DFT results

With transition-state theory on r2SCAN+rVV10 (no better than guessing on published processes), we obtain for the initial uptake of tricarbonyl(trimethylenemethane)ruthenium after the inhibitor 3-hexyne (100 Pa; a layer with a one-molecule gap in each cell wherever it stays) on clean Mo(110) surface versus an a-SiO₂ surface with 4.1 OH groups per nm² (precursor supplied at 10 Pa) (remark: this method missed its lab check on sticking probabilities; first steps on ideal surfaces, not a film's selectivity; one patch of a glass that a learned potential made; the reference surface relaxed to a lower form; the slab has a lower form; this approach missed its lab check on selectivity; uptake on Mo(110) is rough) a log10 of the uptake rate on Mo(110) over that on SiO2 (150 °C) of 7.6.